First-principles data

With rSCAN, we obtain for the (110) surface of SiN2 (Pa-3) (9.4 Å film) (remark: doubtful: it includes the strain energy of another functional's geometry) a surface energy of 4.75 J/m². Calculations on the (101) surface of Ti3Ru2 (P4/mmm) (9.0 Å film) with r2SCAN+rVV10 yield a surface energy of 3.12 J/m².